Compound	Symmetry	System	Theory	E_vac − EF [eV]
La3RuSn(010) surface	P21/m, No. 11	d_slab = 10.9 Å	EV93	1.85
IrNiSi4(11-20) surface	R-3m, No. 166	d_slab = 5.9 Å	rev-vdW-DF2	5.04
Sc4Co2Au	-	slab model of the (0001) surface, thickness: approx. 14 Å, indexing: ordered cell, substitution: Zr for outermost Sc	LDA	3.03
Ti2AlO5	Cmcm	(001) surface, 9.7 Å film	PBEsol	3.10
HfTi2Si2	P4/mbm	(101) surface, 6.0 Å film	HSE06	3.57
La4PdNi(101) surface	P4/mcc, No. 124	d_slab = 7.1 Å	WC	2.23
ScCl	R-3m, No. 166	atomically thin sheet, 3-layer stack	r2SCAN+rVV10	4.42
MgYNi2Si2(10-10) surface	P-3m1, No. 164	d_slab = 13.9 Å	vdW-DF-cx	4.44
Sc3PdGe3(001) surface	C2/m, No. 12	d_slab = 12.3 Å	optPBE-vdW	3.82
Y4ZnGa3(100) surface	Imm2, No. 44	d_slab = 6.0 Å	PBEsol	3.20
BaSrF2(11-20) surface	R-3m, No. 166	d_slab = 8.8 Å	PBEsol	2.22
Ti2MoAl(110) surface	P4/mmm, No. 123	d_slab = 9.1 Å	rev-vdW-DF2	4.76
InGa2P2Sb(010) surface	Imm2, No. 44	d_slab = 6.2 Å	optB88-vdW	4.71
CoCu4Al5(010) surface	C2/m, No. 12	d_slab = 4.0 Å	PBEsol	4.55
MnNi5	-	slab model of the (10-10) surface, ~7 Å thick ({11-20} of the parent hexagonal lattice), outermost Ni replaced by Pd	vdW-DF-cx	4.79
V4N3(100) surface	I4/mmm, No. 139	d_slab = 4.0 Å	HISS	3.52
BaMnFeP2(100) surface	I-4m2, No. 119	d_slab = 5.7 Å	r2SCAN+rVV10	3.24
Ni4CuSe8(001) surface	F-43m, No. 216	d_slab = 4.9 Å	PBEsol	5.21
TiPd(010) surface	P21/m, No. 11	d_slab = 11.3 Å	PBEsol	4.28
PtAgCu2(100) surface	I4/mmm, No. 139	d_slab = 4.0 Å	PBEsol	4.79
TiNiSi2(100) surface	P4/nmm, No. 129	d_slab = 10.7 Å	r2SCAN	4.53
Pd3Au2Al	Cmmm	(010) surface, 12.4 Å film	PBEsol	5.01
AlB2	-	slab model of the (10-11) surface, thickness of about 10 Å, with substitution of the outermost Al by Ti	r2SCAN	4.21
CoNi2Al2(001) surface	I4/mmm, No. 139	d_slab = 14.4 Å	HISS	4.71